Computed values

Calculations on triclinic AgHgZnInSeS3 (P1) (bands: hse06, direction: fastest, kelvin: 300, field: 100, length: 50) with ensemble Monte Carlo (on r2SCAN's valleys corrected by HSE06) yield a maximum electron drift velocity of 1.85 10⁷ cm/s, an E-field to attain 90% of max. electron velocity of 26 kV/cm, a field E_peak of maximum electron drift velocity of 34 kV/cm, a percentage fall in electron velocity from its maximum on doubling the field of 28 %, an electron drift velocity at 100 kV/cm of 1.07 10⁷ cm/s and a mean electron energy ⟨E⟩ (F = 100 kV/cm) of 0.989 eV. With Monte Carlo on r2SCAN's valleys, we obtain for In6AsP5 (P31m) (bands: r2scan, direction: fastest, kelvin: 300, field: 100, length: 50) a maximum electron drift velocity of 2.54 10⁷ cm/s, an E-field to attain 90% of max. electron velocity of 6.5 kV/cm, a field E_peak of maximum electron drift velocity of 8.9 kV/cm, a percentage fall in electron velocity from its maximum on doubling the field of 36 %, an electron drift velocity at 100 kV/cm of 0.74 10⁷ cm/s and a mean electron energy ⟨E⟩ (F = 100 kV/cm) of 0.811 eV. With ensemble Monte Carlo (on r2SCAN's valleys corrected by HSE06), we obtain for orthorhombic Cd3Ga2As2Se2S (Imm2) (bands: hse06, direction: fastest, kelvin: 300, field: 100, length: 50) a maximum electron drift velocity of 2.25 10⁷ cm/s, an E-field to attain 90% of max. electron velocity of 10 kV/cm, a field E_peak of maximum electron drift velocity of 14 kV/cm, a percentage fall in electron velocity from its maximum on doubling the field of 33 %, a mean electron velocity over the first 50 nm of travel (E = 100 kV/cm) of 4.90 10⁷ cm/s and an electron drift mobility in the field direction from Monte Carlo simulation of 2500 cm²/Vs. Calculations on tetragonal MgBe4TeSe4 (I-4) (bands: hse06, direction: fastest, kelvin: 300, field: 100, length: 50) with ensemble Monte Carlo (on r2SCAN's valleys corrected by HSE06) yield a maximum electron drift velocity of 1.58 10⁷ cm/s, an E-field to attain 90% of max. electron velocity of 120 kV/cm, a percentage fall in electron velocity from its maximum on doubling the field of 14 %, an electron drift velocity at 100 kV/cm of 1.36 10⁷ cm/s, a mean electron energy ⟨E⟩ (F = 100 kV/cm) of 0.091 eV and a mean electron velocity over the first 50 nm of travel (E = 100 kV/cm) of 1.28 10⁷ cm/s. Calculations on tetragonal BeAl2Se4 (I-4) (bands: hse06, direction: fastest, kelvin: 300, field: 100, length: 50) with ensemble Monte Carlo (on r2SCAN's valleys corrected by HSE06) yield a maximum electron drift velocity of 1.23 10⁷ cm/s, an E-field to attain 90% of max. electron velocity of 98 kV/cm, a percentage fall in electron velocity from its maximum on doubling the field of 14 %, an electron drift velocity at 100 kV/cm of 1.12 10⁷ cm/s, a mean electron energy ⟨E⟩ (F = 100 kV/cm) of 0.111 eV and a mean electron velocity over the first 50 nm of travel (E = 100 kV/cm) of 1.12 10⁷ cm/s. With ensemble Monte Carlo (on r2SCAN's valleys corrected by HSE06), we obtain for rhombohedral Mg3InAsSe3 (R3m) (bands: hse06, direction: fastest, kelvin: 300, field: 100, length: 50) a maximum electron drift velocity of 2.18 10⁷ cm/s, an E-field to attain 90% of max. electron velocity of 27 kV/cm, a mean electron velocity over the first 50 nm of travel (E = 100 kV/cm) of 3.57 10⁷ cm/s and an electron drift mobility in the field direction from Monte Carlo simulation of 1100 cm²/Vs. With ensemble Monte Carlo (on r2SCAN's valleys corrected by HSE06, with an input set by hand), we obtain for MgBeSi2As4 (I-4) (bands: hse06, direction: fastest, kelvin: 300, field: 100, length: 50, height: 0.01) (remark: with an input chosen by hand) a maximum electron drift velocity of 0.76 10⁷ cm/s, an E-field to attain 90% of max. electron velocity of 61 kV/cm, a percentage fall in electron velocity from its maximum on doubling the field of 4 %, an electron drift velocity at 100 kV/cm of 0.75 10⁷ cm/s, a mean electron energy ⟨E⟩ (F = 100 kV/cm) of 0.128 eV and a mean electron velocity over the first 50 nm of travel (E = 100 kV/cm) of 0.79 10⁷ cm/s. With ensemble Monte Carlo (on r2SCAN's valleys corrected by HSE06), we obtain for tetragonal Cd2Si3Se4S4 (P-4) (bands: hse06, direction: fastest, kelvin: 300, field: 100, length: 50) a maximum electron drift velocity of 1.07 10⁷ cm/s, an E-field to attain 90% of max. electron velocity of 120 kV/cm, an electron drift velocity at 100 kV/cm of 0.91 10⁷ cm/s, a mean electron energy ⟨E⟩ (F = 100 kV/cm) of 0.089 eV, a mean electron velocity over the first 50 nm of travel (E = 100 kV/cm) of 0.87 10⁷ cm/s and an electron drift mobility in the field direction from Monte Carlo simulation of 140 cm²/Vs. With ensemble Monte Carlo (on r2SCAN's valleys corrected by HSE06), we obtain for monoclinic Li2Ga3AlAs2Te4 (Cm) (bands: hse06, direction: fastest, kelvin: 300, field: 100, length: 50) a maximum electron drift velocity of 1.36 10⁷ cm/s, an E-field to attain 90% of max. electron velocity of 13 kV/cm, a field E_peak of maximum electron drift velocity of 18 kV/cm, a percentage fall in electron velocity from its maximum on doubling the field of 32 %, an electron drift velocity at 100 kV/cm of 0.67 10⁷ cm/s and a mean electron energy ⟨E⟩ (F = 100 kV/cm) of 0.390 eV. With ensemble Monte Carlo (on r2SCAN's valleys corrected by HSE06, with an input set by hand), we obtain for inverse spinel magnesium thioindate (Imma) (bands: hse06, direction: fastest, kelvin: 300, field: 100, length: 50, mass: 0.3) (remark: with an input chosen by hand) a maximum electron drift velocity of 1.33 10⁷ cm/s, an E-field to attain 90% of max. electron velocity of 120 kV/cm, a field E_peak of maximum electron drift velocity of 170 kV/cm, a percentage fall in electron velocity from its maximum on doubling the field of 24 %, an electron drift velocity at 100 kV/cm of 1.06 10⁷ cm/s and a mean electron energy ⟨E⟩ (F = 100 kV/cm) of 0.091 eV. With ensemble Monte Carlo (on r2SCAN's valleys corrected by HSE06), we obtain for tetragonal Ag2BeSnS4 (I-4) (bands: hse06, direction: fastest, kelvin: 300, field: 100, length: 50) a maximum electron drift velocity of 1.60 10⁷ cm/s, an E-field to attain 90% of max. electron velocity of 46 kV/cm, a field E_peak of maximum electron drift velocity of 66 kV/cm, a percentage fall in electron velocity from its maximum on doubling the field of 23 %, an electron drift velocity at 100 kV/cm of 1.43 10⁷ cm/s and a mean electron energy ⟨E⟩ (F = 100 kV/cm) of 0.331 eV. With ensemble Monte Carlo (on r2SCAN's valleys corrected by HSE06), we obtain for trigonal Cd3InAsS3 (P3m1) a maximum electron drift velocity of 1.92 10⁷ cm/s, an E-field to attain 90% of max. electron velocity of 25 kV/cm, an electron drift mobility in the field direction from Monte Carlo simulation of 1000 cm²/Vs and a mean electron velocity over the first 50 nm of travel (E = 100 kV/cm) of 3.28 10⁷ cm/s. Calculations on Li2Ge2S5 (Pmm2) (bands: hse06, direction: fastest, kelvin: 300, field: 100, length: 50) with ensemble Monte Carlo (on r2SCAN's valleys corrected by HSE06) (remark: with couplings borrowed from higher states) yield a maximum electron drift velocity of 1.68 10⁷ cm/s, an E-field to attain 90% of max. electron velocity of 170 kV/cm, a percentage fall in electron velocity from its maximum on doubling the field of 12 %, an electron drift velocity at 100 kV/cm of 1.17 10⁷ cm/s, a mean electron energy ⟨E⟩ (F = 100 kV/cm) of 0.059 eV and a mean electron velocity over the first 50 nm of travel (E = 100 kV/cm) of 1.12 10⁷ cm/s. Calculations on MgZnO2 (P3m1) (bands: hse06, direction: fastest, kelvin: 300, field: 300, length: 50, deformation: 0.5) with ensemble Monte Carlo (on r2SCAN's valleys corrected by HSE06, with an input set by hand) (remark: with an input chosen by hand, still rising where the simulation ends) yield a maximum electron drift velocity of 2.22 10⁷ cm/s. With ensemble Monte Carlo (on r2SCAN's valleys corrected by HSE06), we obtain for tetragonal InAlP2 (P-42c) (bands: hse06, direction: fastest, kelvin: 300, field: 100, length: 50) a maximum electron drift velocity of 1.07 10⁷ cm/s, an E-field to attain 90% of max. electron velocity of 39 kV/cm, a percentage fall in electron velocity from its maximum on doubling the field of 8 %, an electron drift velocity at 100 kV/cm of 1.02 10⁷ cm/s, a mean electron energy ⟨E⟩ (F = 100 kV/cm) of 0.204 eV and a mean electron velocity over the first 50 nm of travel (E = 100 kV/cm) of 1.24 10⁷ cm/s. With ensemble Monte Carlo (on r2SCAN's valleys corrected by HSE06), we obtain for triclinic MgIn3SnP5 (P1) (bands: hse06, direction: fastest, kelvin: 300, field: 100, length: 50) a maximum electron drift velocity of 2.12 10⁷ cm/s, an E-field to attain 90% of max. electron velocity of 12 kV/cm, a field E_peak of maximum electron drift velocity of 17 kV/cm, a percentage fall in electron velocity from its maximum on doubling the field of 35 %, an electron drift velocity at 100 kV/cm of 0.72 10⁷ cm/s and a mean electron energy ⟨E⟩ (F = 100 kV/cm) of 0.637 eV.